Simulation summary

compound & symmetry & system & theory & result \\
\hline
GaZn2NO2 & No. 36 & - & r²SCAN & average volume per atom 12 Å³/atom \\
PbSn4GeSi2 & No. 8 & under biaxial strain of +1.5% in the (001) plane & r²SCAN & unit-cell parameter a 14.77 Å; lattice parameter b 4.423 Å; cell parameter along the c axis 7.594 Å; theoretical density 5.521 g/cm3; mean distance to the closest neighbouring atom 2.613 Å; shortest bond length from Si to its first coordination sphere 2.439 Å \\
CaIrAs & P-6m2 & - & PBEsol & average volume per atom 21 Å³/atom \\
NbVO5 & Pmn21 & - & r²SCAN & distance from vanadium to the furthest atom in its first coordination sphere 1.749 Å \\